YGaInN₃ (P3m1, #156), on the lattice of YScInN3 | LDA | theoretical direct band gap: 1.108 eV
RuNiGe2 (P21/m) | PBEsol | volume: 13.9 Å^3/atom